| Crystal | Space group | Functional | net magnetic moment μ [μ_B/atom] |
|---|---|---|---|
| rhombohedral SrAlPbH (strontium aluminum lead hydride) | #166 | r2SCANh | 0.0 |
| orthorhombic Lu-Pb compound LuPb2 | #71 | DFT (r2SCAN) | 0.0 |
| orthorhombic BaCaTiO4 (barium calcium titanium oxide) | #63 | DFT (r2SCAN) | 0.0 |
| Ba2MgF6 | Fm-3m | hybrid DFT (HSE06) | 0.0 |
| cubic Na-Tl compound NaTl | #227 | DFT (r2SCAN) | 0.0 |
| K4Cu3O6 | Cm | DFT (r2SCAN) | 0.1 |
| hexagonal NaHF2 | #194 | rev-vdW-DF2 | 0.0 |
| triclinic WO2(TeO3) | #2 | r2SCAN+D4 | 0.0 |
| monoclinic SrCaI4 (strontium calcium iodide) | #10 | r2SCAN+rVV10 | 0.0 |
| Ge7Te2I10 | P-3m1 | r2SCAN+rVV10 | 0.0 |
| orthorhombic KCuThSe3 (potassium copper thorium selenide) | #63 | r2SCAN+rVV10 | 0.0 |
| Sr2NiPoO6 | P21/c | r2SCAN+U | 0.0 |
| LiMnB4 | P6/mmm | DFT (r2SCAN) | 0.0 |
| monoclinic (S2N2)(SF2)2 | #12 | r2SCAN+D4 | 0.0 |
| rhombohedral Mg-Ta-V-Ir compound Mg2TaVIr4 | #166 | DFT (PBE) | 0.2 |
| cubic Sc-In compound ScIn | #221 | DFT (PBE) | 0.0 |
| NbCl4 | C2/m | DFT (PBE) | 0.0 |
| TlIBr | I4/mmm | r2SCAN+rVV10 | 0.0 |
| Fe2CoP | I-4 | DFT (PBE) | 1.2 |
| KBaYCl6 | P-6 | r2SCANh | 0.0 |
| SrAlRuO5 | C2/c | DFT (r2SCAN) | 0.0 |
| orthorhombic BOF | #19 | r2SCAN+rVV10 | 0.0 |
| rhombohedral KLi2Sb (potassium lithium antimonide) | #166 | DFT (r2SCAN) | 0.0 |
| Sr2MnNbO6 | I4/m | r2SCAN+U | 0.0 |